First-principles data

At the vdW-DF-cx level, rhombohedral Fe₂CuNi (R-3m) (remark: doubtful: it includes the strain energy of another functional's geometry) shows an enthalpy of formation of 0.09 eV atom⁻¹.
According to PET-OMat-S (machine-learned potential), monoclinic Ir₂CoNi₅Si₈ (Pm) (+1.5% (001) biaxial strain) has an average volume per atom of 13.0 A^3/atom.
At the MACE-MPA-0+D3(BJ) (machine-learned potential) level, tetragonal Ga₃AsSb₂ (I-4m2) (remark: without LO-TO splitting) shows an ω_max(Γ) of 235 cm-1.
According to r²SCAN, D03 Fe₃Ga (cell parameters taken from Fe₃Si) has a min. optical phonon freq. at Γ (imag. as negative) of 221.6 cm-1.